CoCO₃ (Pnma, #62) by r2SCAN+U shifted to the HSE06 gap → refractive index at long wavelengths 1.79, electronic permittivity 3.21, refractive index at 589 nm 1.82, birefringence at long wavelengths 0.147, birefringence at 589 nm 0.157, Abbe number 43; vs observed: CoCO3 (R-3c): refractive index 1.855 (at 589 nm, in the basal plane, 298 K); CoCO3 (sphaerocobaltite, R-3c): size of the birefringence 0.254
NiNpSn₂O₈ (Cmmm, #65) by r2SCAN+U shifted to the HSE06 gap → refractive index at long wavelengths 2.13, electronic permittivity 4.54, refractive index at 589 nm 2.21, birefringence at long wavelengths 0.177, birefringence at 589 nm 0.194, Abbe number 19
Ag₃PdSc₃O₈ (C2/m, #12) by r2SCAN shifted to the HSE06 gap → refractive index at long wavelengths 2.28, electronic permittivity 5.18, refractive index at 589 nm 2.44, birefringence at long wavelengths 0.122, birefringence at 589 nm 0.182, onset of direct absorption at 1 per μm 2.40 eV
Ba3CaBi2O9 (Immm) by r2SCAN shifted to the HSE06 gap → refractive index at long wavelengths 2.11, electronic permittivity 4.47, refractive index at 589 nm 2.27, birefringence at long wavelengths 0.029, birefringence at 589 nm 0.056, onset of direct absorption at 1 per μm 2.44 eV
LiBiSeS (R3m, #160) by r2SCAN shifted to the HSE06 gap + spin-orbit coupling → refractive index at long wavelengths 3.44, electronic permittivity 11.8, refractive index at 589 nm 4.16, birefringence at long wavelengths 0.197, birefringence at 589 nm 0.418, onset of direct absorption at 1 per μm 1.20 eV
PbSbO₂At (Cmcm, #63) by r2SCAN shifted to the HSE06 gap → refractive index at long wavelengths 2.59, electronic permittivity 6.72, refractive index at 589 nm 2.81, birefringence at long wavelengths 0.163, birefringence at 589 nm 0.217, onset of direct absorption at 1 per μm 2.71 eV
Ba₂LaInSe₄ (P2/m, #10) by r2SCAN+rVV10 shifted to the HSE06 gap → refractive index at long wavelengths 2.59, electronic permittivity 6.73, refractive index at 589 nm 2.95, birefringence at long wavelengths 0.159, birefringence at 589 nm 0.288, onset of direct absorption at 1 per μm 1.83 eV
Ca₄N₂ClF (R-3m, #166) by r2SCAN shifted to the HSE06 gap → refractive index at long wavelengths 2.04, electronic permittivity 4.15, refractive index at 589 nm 2.13, birefringence at long wavelengths 0.013, birefringence at 589 nm 0.008, Abbe number 14